## YInGaN3 (P21), (100) surface, 10.6 Å film
SCAN+rVV10 results
computed smallest direct gap: 1.760 eV

## TlCl (thallous chloride) (Fm-3m), (001) slab, d_slab = 9.5 Å
LDA results
computed smallest direct gap: 2.627 eV
lab value: bulk TlCl (CsCl structure, Pm-3m): smallest direct gap 3.41 eV (4.2 K, X6+ to X6-)

## ordered In0.6Al0.4As0.8Sb0.2(010) surface (Imm2), d_slab = 4.3 Å
PBEsol+D3 results
computed smallest direct gap: 1.276 eV

## AlVO4 (aluminum orthovanadate) (Cmcm)
WC results
computed smallest direct gap: 3.118 eV